Simulation summary

MACE-MPA-0+D3(BJ) (machine-learned potential) gives rhombohedral BiAlO3 (biaxial ε∥ = +0.8%, (11-20) plane) an energy relative to the unstrained cell of 1.114 meV/atom and a mean in-plane stress, positive in tension of 1.951 GPa.
GGA-PBEsol gives CdCN2 [R-3m] (+2.4% shear strain between [11-20] and [1-100]) an energy relative to the unstrained cell of 0.686 meV/atom and a shear stress of 0.698 GPa.
N12 predicts that PbCdSn2Se4 [Pmmm] (sheared by +3.38% between the [100] and [010] axes) has an energy relative to the unstrained cell of 1.300 meV/atom and a shear stress of 0.496 GPa.
PET-MAD-S 1.6 (machine-learned potential) predicts that TlSe-type In0.5Ga0.5Te (biaxial ε∥ = +2%, (110) plane) has an energy relative to the unstrained cell of 3.462 meV/atom and a mean in-plane stress, positive in tension of 0.883 GPa.
GFN1-xTB (tight binding) gives wurtzite GaP [P63mc] (biaxial ε∥ = +1.5%, (11-20) plane) an energy relative to the unstrained cell of 4.416 meV/atom and a mean in-plane stress, positive in tension of 2.070 GPa.
GGA-PBEsol gives Be2Zn2TeSe3 [Pm] (+2% biaxial strain in the (100) plane, other dimensions held) an energy relative to the unstrained cell of 7.951 meV/atom and a mean in-plane stress, positive in tension of 2.936 GPa.
MACE-MPA-0 (machine-learned potential) predicts that La2Ni3Ge [P-6m2] (-1% biaxial strain in the (0001) plane) has an energy relative to the unstrained cell of 1.717 meV/atom and a mean in-plane stress, positive in tension of -1.375 GPa.
PET-MAD-S 1.6 (machine-learned potential) gives ordered AlP0.5As0.5 [P-4m2] (uniaxial [001] strain of -2.4%) an energy relative to the unstrained cell of 2.882 meV/atom and a uniaxial stress, positive in tension of -1.751 GPa.
r²SCAN gives LiNbO3-type MgTiO3 [R3c] (+2% biaxial strain in the (10-10) plane, other dimensions held) an energy relative to the unstrained cell of 9.646 meV/atom and a mean in-plane stress, positive in tension of 7.187 GPa.
r²SCAN gives NaIrTe2 [P63/mmc] (biaxial ε∥ = +1.5%, (0001) plane) an energy relative to the unstrained cell of 4.876 meV/atom and a mean in-plane stress, positive in tension of 1.972 GPa.
WC predicts that In4P2AsSb [P3m1] (biaxial ε∥ = -2%, (0001) plane) has an energy relative to the unstrained cell of 9.413 meV/atom and a mean in-plane stress, positive in tension of -2.469 GPa.
SevenNet-l3i5 (machine-learned potential) gives SnGeSi [P3m1] (+2% (0001) biaxial strain, out-of-plane dimension fixed) an energy relative to the unstrained cell of 8.208 meV/atom and a mean in-plane stress, positive in tension of 2.411 GPa.
r²SCAN predicts that Cs2SiS3 [C2/m] (-2.25% uniaxial strain along [010], other dimensions held) has an energy relative to the unstrained cell of 2.049 meV/atom and a uniaxial stress, positive in tension of -0.905 GPa.
PET-MAD-S 1.6 (machine-learned potential) gives ScCu4Cd [F-43m] (+2.4% (110) biaxial strain, out-of-plane dimension fixed) an energy relative to the unstrained cell of 11.65 meV/atom and a mean in-plane stress, positive in tension of 5.184 GPa.
rigid-ion Morse (force field) gives ScZnAlO4 [R3m] (uniaxial [0001] strain of -3.6%) an energy relative to the unstrained cell of 8.495 meV/atom and a uniaxial stress, positive in tension of -6.953 GPa.
WC predicts that face-centered cubic Au (uniaxial [111] strain of +0.75%) (remark: doubtful: the k-mesh, or the interpolation on it, may be too coarse) has an energy relative to the unstrained cell of 0.012 meV/atom and a uniaxial stress, positive in tension of 0.462 GPa.
MACE-MPA-0 (machine-learned potential) gives CaBi2HfO6 [R3] (-2.4% biaxial strain in the (0001) plane) an energy relative to the unstrained cell of 12.81 meV/atom and a mean in-plane stress, positive in tension of -5.637 GPa.
Stillinger-Weber (force field) gives CdZn3Se2Te2 [Cm] (biaxial ε∥ = +1.2%, (001) plane) an energy relative to the unstrained cell of 2.459 meV/atom and a mean in-plane stress, positive in tension of 1.212 GPa.
SevenNet-0+D3(BJ) (machine-learned potential) predicts that In3GaSe3S [Cm] (+1% uniaxial strain along [001]) has an energy relative to the unstrained cell of 0.465 meV/atom and a uniaxial stress, positive in tension of 0.540 GPa.
r²SCAN predicts that TaNb5As2P4 [Imm2] (-3% biaxial strain in the (001) plane) has an energy relative to the unstrained cell of 34.85 meV/atom and a mean in-plane stress, positive in tension of -11.19 GPa.
MS-B86bl gives MgZn2O3 [I4/mmm] (biaxial ε∥ = +0.8%, (001) plane) an energy relative to the unstrained cell of 0.544 meV/atom and a mean in-plane stress, positive in tension of 1.860 GPa.
DFT-LDA predicts that Sr2Ge [Fm-3m] (uniaxial [111] strain of -1.5%) has an energy relative to the unstrained cell of 1.090 meV/atom and a uniaxial stress, positive in tension of -0.572 GPa.
GGA-PBEsol gives CaSb2SnO6 [R3] (+1.5% shear strain between [1-100] and [0001]) an energy relative to the unstrained cell of 0.228 meV/atom and a shear stress of 0.307 GPa.
EAM (force field) predicts that Pt3Pd [I4/mmm] (biaxial ε∥ = +1.5%, (001) plane) has an energy relative to the unstrained cell of 4.448 meV/atom and a mean in-plane stress, positive in tension of 3.047 GPa.
r²SCAN predicts that YScInN3 [P3m1] (-2.25% biaxial strain in the (10-10) plane) has an energy relative to the unstrained cell of 17.14 meV/atom and a mean in-plane stress, positive in tension of -9.551 GPa.
PET-OMAD-S (machine-learned potential) gives In2GaP3 [I-4m2] (biaxial ε∥ = -2.25%, (001) plane) an energy relative to the unstrained cell of 7.329 meV/atom and a mean in-plane stress, positive in tension of -2.238 GPa.
MACE-MPA-0 (machine-learned potential) predicts that A15 Ta3Au (biaxial ε∥ = -1%, (001) plane) has an energy relative to the unstrained cell of 3.406 meV/atom and a mean in-plane stress, positive in tension of -3.158 GPa.
AM05 predicts that B3 BeSe (biaxial ε∥ = +2.4%, (111) plane) has an energy relative to the unstrained cell of 10.79 meV/atom and a mean in-plane stress, positive in tension of 4.068 GPa.
PBEsol+D3 predicts that Al2BAs3 [Imm2] (+1% (100) biaxial strain, out-of-plane dimension fixed) has an energy relative to the unstrained cell of 2.698 meV/atom and a mean in-plane stress, positive in tension of 2.301 GPa.
HSE03 predicts that TiAg3 [P63/mmc] (+1% biaxial strain in the (0001) plane) (remark: doubtful) has an energy relative to the unstrained cell of 1.873 meV/atom and a mean in-plane stress, positive in tension of 1.707 GPa.
GGA-PBEsol gives AlGe2Sb [I-42d] (biaxial ε∥ = +0.8%, (001) plane) an energy relative to the unstrained cell of 0.959 meV/atom and a mean in-plane stress, positive in tension of 0.724 GPa.
GGA-PBEsol gives TiPdGe [F-43m] (-1.5% biaxial strain in the (110) plane) an energy relative to the unstrained cell of 6.331 meV/atom and a mean in-plane stress, positive in tension of -4.071 GPa.